DFT results

| Compound | System | Method | Remark | Result |
|---|---|---|---|---|
| Si vacancy near the interface of SiO2 on the (0001) and (000-1) faces of 4H-SiC | 6.4 Å beneath the SiO2-covered (000-1) C face of 4H-SiC, interface 2, site coordinated to 4 C | TASK | one site in one model; the defect moves or rebonds away from this site; the same calculation in HSE06 missed its lab check | position of the +2/+1 charge transition level relative to the valence-band maximum of 4H-SiC 1.04 eV; position of the +1/-1 charge transition level relative to the valence-band maximum of 4H-SiC 1.39 eV |
| V_O centre in the near-interface region of the Al2O3/4H-SiC(0001) system | a-Al2O3/4H-SiC(000-1) C-face, interface 2, 1.8 Å into the a-Al2O3, site bonded to 3 Al | HISS | one site in one model; includes a wider rearrangement of the stack; not converged with the cell's size; a lower structure may be missing; the same calculation in HSE06 missed its lab check | position of the +2/+1 charge transition level relative to the valence-band maximum of 4H-SiC 1.22 eV |